compound; space group; case; theory; remark; result
BeCoSiO4; I212121; -; the learned potential PET-OMATPES, at its own relaxed structure and not DFT's; -; "volume, as a learned potential alone relaxes it 9.42 Å³ per atom; formation energy, as a learned potential alone relaxes it -2.395 eV per atom; energy above rivals, as a learned potential alone relaxes it 86 meV per atom"
Co2NaO4H; P-3m1; -; r2SCAN meta-GGA; -; "density 5.08 g/cm³; energy above competing phases 2 meV/atom; cohesive energy 4.44 eV/atom"
CsSr2NpO6 (cesium strontium neptunium oxide); R3m; -; r2SCAN meta-GGA; -; "density 5.99 g/cm³; energy above competing phases 102 meV/atom; cohesive energy 5.36 eV/atom"
MnVO3; Cc; -; r2SCAN+U; -; energy of formation -2.28 eV/atom
beta-ZrNCl; -; gap: HSE06, wavelength: 589, thickness: 500; r2SCAN+rVV10 with independent particles and HSE06's gap, where absorption reaches 1 per μm; by direct transitions alone, 1.09 eV above the indirect gap; photon energy at which absorption reaches 1 per μm 3.82 eV
CaSiN2; I-42d; gap: HSE06, wavelength: 589, thickness: 500; r2SCAN with independent particles and HSE06's gap; -; electronic permittivity by independent particles 4.35
CaMn2Ni3; P6/mmm; -; r2SCAN meta-GGA; -; energy of formation -0.14 eV/atom
CoMnSe2 (cobalt manganese selenide); P-4m2; -; r2SCAN+rVV10; -; "largest atomic moment 4.18 μB; magnetisation 0.00 T; lead of parallel spins over the best other order -180 meV per magnetic atom"
Sn2Hf2Se5S; Pmn21; -; r2SCAN meta-GGA; -; volume 27.7 Å³/atom
La3SmAl2; Pmc21; -; r2SCAN meta-GGA; -; energy of formation -0.31 eV/atom
SnZn2GeN4; Pmn21; -; r2SCAN meta-GGA; -; energy of formation -0.20 eV/atom
KBaPtAs (potassium barium platinum arsenide); Pnma; -; r2SCAN meta-GGA; -; energy of formation -0.85 eV/atom
ordered Cs0.75Li0.25Sn; Pmmn; treated as non-magnetic; r2SCAN meta-GGA; -; "density 4.07 g/cm³; cohesive energy 2.49 eV/atom"
CdNH3I2; R3m; -; optB86b-vdW; -; exfoliation energy 35.5 meV/Å²
FeIn2AlO6; P-6m2; -; r2SCAN+U; -; net moment 0.00 μB/atom
Na2BC3N3; P-62m; -; r2SCAN meta-GGA; -; "density 1.78 g/cm³; energy above competing phases 447 meV/atom; cohesive energy 5.24 eV/atom"